The (111) surface plane of orthorhombic molybdenum monoboride was studied in the study of adsorption in BEEF-vdW (on RPBE's structures), where its standard deviation of the oxygen adsorption energy over the BEEF-vdW ensemble equals 0.17 eV, its standard deviation of the nitrogen adsorption energy over the BEEF-vdW ensemble equals 0.22 eV and its Bayesian error estimate (BEEF-vdW) for the difference in nitrogen and oxygen adsorption energies equals 0.15 eV.